We ran r2SCAN+rVV10//rev-vdW-DF2 on the reaction SiH3N(CH3)2* → N(CH3)2* + SiH3* on Co/Si-terminated CoSi(100) precovered with 1.9 (EtCp) per nm² (in-plane cell area 1.56 nm²) (remark: the same calculation in rev-vdW-DF2 missed its lab check on clean surfaces' barriers; an adsorbed state may be short-lived; it may split as it lands; the energy of spin polarization is rev-vdW-DF2's; only an estimate, as no saddle converged; the slab's lower magnetic state isn't used) and found that its activation barrier relative to the adsorbed reactant is 1.00 eV.

When a surface O atom (bonded to H and 3 Cu; 0.1 Å below the adsorbate-free surface's top heavy atom) beside reacted HF (split into F (on Cu) and H (on O)) on clean (111) surface of Cu2O (θ = 0.81 nm⁻²) is calculated with r2SCAN on r2SCAN+rVV10 geometries (remark: another termination may be more stable; the surface is metastable, as it has a lower form; includes a rearrangement of the slab; other products may be lower), the ground-state partial charge on O from Bader analysis is -1.22 e and the Bader atomic charge q(O) in the core-hole final state, hole charge counted is -0.83 e.

When the O_i-Al_Si associate in 4H-SiC (4H polytype, charge +1, Cs symmetry, local vibrational mode: the 3rd highest of 4, mainly a stretch of Si-O, in a phonon gap) is calculated with r²SCAN (remark: its lab check passed, but had no case like this), the Δω_harm (¹⁶O → ¹⁸O at the defect O) is -6.1 cm⁻¹ and the harmonic wavenumber shift on replacing ¹²C with ¹³C at a neighboring site 1.97 Å from the defect Al atom is -5.1 cm⁻¹.

When the reaction Ga(CO)2* + 3 F* → Ga vacancy + GaF3(CO)2(g) at a top Ga atom (originally bonded to 5 F) on fivefold site of GaF3(01-12) (surface area of 2.01 nm² per cell) is calculated with RPBE//r2SCAN+rVV10 (remark: not checked against measurements; a state may be metastable), the desorption energy (E_des) of the etch product is 1.02 eV.

When the reaction RuCl2(CO)3* → RuCl2(CO)2* + CO* on Al-terminated RuAl(100) precovered with 1.9 CH3CH(CH2)CH3 per nm² (in-plane cell area 1.07 nm²) is calculated with harmonic transition-state theory on optB88-vdW//rev-vdW-DF2 (remark: the same calculation in rev-vdW-DF2 missed its lab check on clean surfaces' barriers; may be too fast, as any rise to the separated fragments isn't counted), the log₁₀ of the reaction probability per gas-surface collision at 300 °C, without blocking by the layer is 0.0.

We ran RPBE on tetragonal MoSi2(110) ∥ Ti(0001) coincidence interface with Al on an Si site (area per solute 0.71 nm², surface cell ratio 4:9, relative rotation 0.1°, residual Ti strain 2.8% / 2.5%) (remark: the same calculation in r2SCAN missed its lab check; an idealized interface, with no sites tried inside the Ti; a lower structure may exist; the conductor would break within itself first) and found that its Rice-Wang ΔW_sep per solute, solute retained on the cleaved MoSi2 surface (< 0 embrittling) is -0.47 eV.

We ran HSE on the Ni adatom at the Se surface of suspended single-layer Janus 2H-MoSSe and found that its stable charge state at midgap Fermi level is 0.00 e, its maximum stable charge state is 1 e and its lower limit of the stable charge-state range is 0.00 e.

When intact adsorbed Hf(OEt)4 on bare Ru(0001) (coverage 0.63 per nm²) is calculated with r2SCAN on r2SCAN+rVV10 geometries, the work function after adsorption is 3.94 eV.

We ran rev-vdW-DF2 on Al_4 supported on β-Si3N4 (10-10) with 4.5 NH2 per nm² and 4.5 NH per nm² (lowest-energy structure found, unreacted with the surface) (remark: the same calculation in r2SCAN+rVV10 missed its lab check; may include a change of the surface itself) and found that its energy released per atom when isolated adatoms aggregate into the cluster (positive if exothermic) is 1.03 eV, its formation energy per atom relative to the bulk metal is 1.11 eV, its cluster binding energy per atom with respect to atoms in vacuum (> 0 if bound) is 2.24 eV and its energy required to break up into separate 2- and 2-atom clusters on the surface is 2.42 eV.

When diffusive transport of silicon along the Σ3[1-10](111) symmetric tilt GB in rhodium (fcc) is calculated with GGA-PBEsol (remark: the same calculation in r2SCAN missed its lab check), the energy barrier for migration along [1-10] of the pair formed by Si on a Rh site and a Rh vacancy is 1.27 eV and the energy barrier for migration along [11-2] of the pair formed by Si on a Rh site and a Rh vacancy is 1.27 eV.

We ran LAK on r2SCAN geometries on an O atom (bonded to 1 In, 1 Ga and 1 Zn; 3.12 Å from the defect) at an O vacancy (charge 0; the missing O was bonded to 1 In, 1 Ga and 1 Zn; nearest metals In at 1.8 Å, Ga at 2.5 Å, Zn at 2.6 Å, Zn at 2.7 Å and In at 3.3 Å) in In-Ga-Zn oxide (amorphous, 3:2:1 metal atomic ratio) (remark: such values missed their lab check; a learned potential made the glass; it may ionize in a larger cell) and found that its ¹⁷O NMR quadrupolar coupling parameter C_Q is 5.25 MHz.

When a gain peak (mostly the umbrella of CH3 bonded to C) in the infrared difference spectrum (after less before, reacting groups only, field normal to the surface, 20 cm-1 line width) of the step Ru(dmbd)(CO)3 → Ru(dmbd)(CO)2* + CO* (dmbd = 2,3-dimethylbutadiene) on bare Al(111) surface (in-plane cell area of 1.1 nm²) is calculated with r2SCAN+rVV10 (remark: such values missed their lab check in r2SCAN+rVV10; the product may have lower forms), the harmonic wavenumber is 1382 cm⁻¹.